According to LAK, tetragonal trinickel phosphide (Ni3P) (I-4) (cell and coordinates from the r²SCAN meta-GGA) has an a-axis ρ₀λ figure of merit in the constant-mean-free-path approximation of 23.7 ×10⁻¹⁶ Ω m², a product of bulk resistivity and electron mean free path for current along c, with constant mean free path of 10.1 ×10⁻¹⁶ Ω m² and a resistivity × mean free path (constant MFP, based on direction-averaged conductivity) of 16.4 ×10⁻¹⁶ Ω m².
According to r2SCAN, tetragonal Ta5As4 (I4/m) (cell and coordinates from the r²SCAN meta-GGA) has an a-axis ρ₀λ figure of merit in the constant-mean-free-path approximation of 42.3 ×10⁻¹⁶ Ω m², a product of bulk resistivity and electron mean free path for current along c, with constant mean free path of 19.6 ×10⁻¹⁶ Ω m² and a resistivity × mean free path (constant MFP, based on direction-averaged conductivity) of 30.5 ×10⁻¹⁶ Ω m².
At the r2SCAN with spin–orbit coupling level, cubic SrNbO3 (cell and coordinates from the r²SCAN meta-GGA) shows a resistivity–mean free path product, constant-λ approximation of 14.9 ×10⁻¹⁶ Ω m².
At the PBEsol level, cubic LaPt4In (F-43m) (cell and coordinates from the r²SCAN meta-GGA) shows a resistivity–mean free path product, constant-λ approximation of 19.0 ×10⁻¹⁶ Ω m².
According to HSE06, titanium tin carbide MAX phase (P63/mmc) (cell and coordinates from the r²SCAN meta-GGA) has an a-axis ρ₀λ figure of merit in the constant-mean-free-path approximation of 10.4 ×10⁻¹⁶ Ω m², a product of bulk resistivity and electron mean free path for current along c, with constant mean free path of 27.5 ×10⁻¹⁶ Ω m² and a resistivity × mean free path (constant MFP, based on direction-averaged conductivity) of 13.1 ×10⁻¹⁶ Ω m².
At the r2SCAN with spin–orbit coupling level, Zr3Cu2Zn (Fd-3m) (r2SCAN structure) shows a resistivity–mean free path product, constant-λ approximation of 18.7 ×10⁻¹⁶ Ω m².
At the HSE06 level, hexagonal RbAu5 (P6/mmm) (cell and coordinates from the r²SCAN meta-GGA) shows an a-axis ρ₀λ figure of merit in the constant-mean-free-path approximation of 22.7 ×10⁻¹⁶ Ω m², a product of bulk resistivity and electron mean free path for current along c, with constant mean free path of 14.4 ×10⁻¹⁶ Ω m² and a resistivity × mean free path (constant MFP, based on direction-averaged conductivity) of 19.0 ×10⁻¹⁶ Ω m².
According to r2SCAN with spin–orbit coupling, orthorhombic TaRhP (Pnma) (relaxed using the r2SCAN functional, b the shortest axis and c the longest) has an a-axis ρ₀λ figure of merit in the constant-mean-free-path approximation of 18.1 ×10⁻¹⁶ Ω m², a resistivity–mean free path product for transport along b, constant-λ approximation of 16.9 ×10⁻¹⁶ Ω m², a product of bulk resistivity and electron mean free path for current along c, with constant mean free path of 15.7 ×10⁻¹⁶ Ω m² and a resistivity × mean free path (constant MFP, based on direction-averaged conductivity) of 16.8 ×10⁻¹⁶ Ω m².
At the r2SCAN level, monoclinic Ba3Cd2Sb4 (C2/m) (relaxed using the r2SCAN functional, b the shortest axis and a the longest) (remark: without dispersion, so weakly bound layers or chains may lie too far apart; its Fermi surface is small, so slight doping could change this greatly) shows a resistivity × mean free path (constant MFP, based on direction-averaged conductivity) of 172 ×10⁻¹⁶ Ω m².
At the LAK level, tetragonal Lu2MgGe2 (P4/mbm) (cell and coordinates from the r²SCAN meta-GGA) shows an a-axis ρ₀λ figure of merit in the constant-mean-free-path approximation of 41.5 ×10⁻¹⁶ Ω m², a product of bulk resistivity and electron mean free path for current along c, with constant mean free path of 21.9 ×10⁻¹⁶ Ω m² and a resistivity × mean free path (constant MFP, based on direction-averaged conductivity) of 32.0 ×10⁻¹⁶ Ω m².
At the LAK level, orthorhombic LuRuGe (Pnma) (relaxed using the r2SCAN functional, b the shortest axis and c the longest) shows an a-axis ρ₀λ figure of merit in the constant-mean-free-path approximation of 27.4 ×10⁻¹⁶ Ω m², a resistivity–mean free path product for transport along b, constant-λ approximation of 10.3 ×10⁻¹⁶ Ω m², a product of bulk resistivity and electron mean free path for current along c, with constant mean free path of 14.5 ×10⁻¹⁶ Ω m² and a resistivity × mean free path (constant MFP, based on direction-averaged conductivity) of 14.8 ×10⁻¹⁶ Ω m².
At the r2SCAN with spin–orbit coupling level, hexagonal Zr5AlSb3 (P63/mcm) (cell and coordinates from the r²SCAN meta-GGA) shows an a-axis ρ₀λ figure of merit in the constant-mean-free-path approximation of 38.6 ×10⁻¹⁶ Ω m², a product of bulk resistivity and electron mean free path for current along c, with constant mean free path of 30.7 ×10⁻¹⁶ Ω m² and a resistivity × mean free path (constant MFP, based on direction-averaged conductivity) of 35.6 ×10⁻¹⁶ Ω m².
According to r2SCAN, orthorhombic Mo3NiB3 (Cmcm) (r2SCAN-relaxed structure, a < b < c) has an a-axis ρ₀λ figure of merit in the constant-mean-free-path approximation of 15.4 ×10⁻¹⁶ Ω m², a resistivity–mean free path product for transport along b, constant-λ approximation of 13.3 ×10⁻¹⁶ Ω m², a product of bulk resistivity and electron mean free path for current along c, with constant mean free path of 14.7 ×10⁻¹⁶ Ω m² and a resistivity × mean free path (constant MFP, based on direction-averaged conductivity) of 14.4 ×10⁻¹⁶ Ω m².
At the PBEsol level, HfRuP (P-62m) (r2SCAN structure) shows an a-axis ρ₀λ figure of merit in the constant-mean-free-path approximation of 33.1 ×10⁻¹⁶ Ω m², a product of bulk resistivity and electron mean free path for current along c, with constant mean free path of 7.69 ×10⁻¹⁶ Ω m² and a resistivity × mean free path (constant MFP, based on direction-averaged conductivity) of 15.8 ×10⁻¹⁶ Ω m².
At the r2SCAN level, SrNi2Ge (P63/mmc) (r2SCAN structure) shows an a-axis ρ₀λ figure of merit in the constant-mean-free-path approximation of 7.46 ×10⁻¹⁶ Ω m², a product of bulk resistivity and electron mean free path for current along c, with constant mean free path of 94.3 ×10⁻¹⁶ Ω m² and a resistivity × mean free path (constant MFP, based on direction-averaged conductivity) of 10.8 ×10⁻¹⁶ Ω m².
According to HSE06, shandite-type Ni3Sn2S2 (R-3m) (r2SCAN structure) has an a-axis ρ₀λ figure of merit in the constant-mean-free-path approximation of 13.9 ×10⁻¹⁶ Ω m², a product of bulk resistivity and electron mean free path for current along c, with constant mean free path of 26.5 ×10⁻¹⁶ Ω m² and a resistivity × mean free path (constant MFP, based on direction-averaged conductivity) of 16.5 ×10⁻¹⁶ Ω m².
According to LAK, L12 TiIr3 (Pm-3m) (remark: not checked against measurements) has a resistivity–mean free path product, constant-λ approximation of 8.42 ×10⁻¹⁶ Ω m².
At the HSE06 level, hexagonal ZrBe5 (P6/mmm) (cell and coordinates from the r²SCAN meta-GGA) shows an a-axis ρ₀λ figure of merit in the constant-mean-free-path approximation of 18.6 ×10⁻¹⁶ Ω m², a product of bulk resistivity and electron mean free path for current along c, with constant mean free path of 21.5 ×10⁻¹⁶ Ω m² and a resistivity × mean free path (constant MFP, based on direction-averaged conductivity) of 19.5 ×10⁻¹⁶ Ω m².
At the PBEsol level, hexagonal PbNb3S6 (P63/mcm) (cell and coordinates from the r²SCAN meta-GGA) shows an a-axis ρ₀λ figure of merit in the constant-mean-free-path approximation of 26.3 ×10⁻¹⁶ Ω m², a product of bulk resistivity and electron mean free path for current along c, with constant mean free path of 496 ×10⁻¹⁶ Ω m² and a resistivity × mean free path (constant MFP, based on direction-averaged conductivity) of 38.5 ×10⁻¹⁶ Ω m².
At the PBEsol level, molybdenum (Mo) (cell and coordinates from the r²SCAN meta-GGA) shows a resistivity–mean free path product, constant-λ approximation of 6.03 ×10⁻¹⁶ Ω m².
According to HSE06, breithauptite (nickel monoantimonide) (remark: not checked against measurements) has an a-axis ρ₀λ figure of merit in the constant-mean-free-path approximation of 10.3 ×10⁻¹⁶ Ω m², a product of bulk resistivity and electron mean free path for current along c, with constant mean free path of 11.0 ×10⁻¹⁶ Ω m² and a product of bulk resistivity and electron mean free path, averaged over current directions, with constant mean free path of 10.5 ×10⁻¹⁶ Ω m².
At the HSE06 level, tetragonal LaIrP (I41md) (cell and coordinates from the r²SCAN meta-GGA) shows an a-axis ρ₀λ figure of merit in the constant-mean-free-path approximation of 17.3 ×10⁻¹⁶ Ω m², a product of bulk resistivity and electron mean free path for current along c, with constant mean free path of 27.0 ×10⁻¹⁶ Ω m² and a resistivity × mean free path (constant MFP, based on direction-averaged conductivity) of 19.6 ×10⁻¹⁶ Ω m².
At the HSE06 level, LaNiIn (P-62m) (r2SCAN structure) shows an a-axis ρ₀λ figure of merit in the constant-mean-free-path approximation of 23.9 ×10⁻¹⁶ Ω m², a product of bulk resistivity and electron mean free path for current along c, with constant mean free path of 10.5 ×10⁻¹⁶ Ω m² and a resistivity × mean free path (constant MFP, based on direction-averaged conductivity) of 16.7 ×10⁻¹⁶ Ω m².
According to r2SCAN with spin–orbit coupling, moncheite (platinum ditelluride) (cell and coordinates from the r²SCAN meta-GGA) (remark: without dispersion, so weakly bound layers or chains may lie too far apart) has an a-axis ρ₀λ figure of merit in the constant-mean-free-path approximation of 24.8 ×10⁻¹⁶ Ω m², a product of bulk resistivity and electron mean free path for current along c, with constant mean free path of 22.4 ×10⁻¹⁶ Ω m² and a resistivity × mean free path (constant MFP, based on direction-averaged conductivity) of 24.0 ×10⁻¹⁶ Ω m².